DFT results

Bᵢ in monoclinic hafnium(IV) oxide in P2₁/c, #14 (spin magnetic moments of 1 and 0 μB in charge states +2 and +1, respectively, metastable in charge state +1) was studied in HSE06 (remark: one charge is never the lowest (negative U); such energies were too low in their lab check), where its vertical emission energy for recombination of a conduction band electron with the defect in charge state +2 equals 0.67 eV and its optical ionization energy (vertical) for electron detrapping from charge +1 equals 3.62 eV.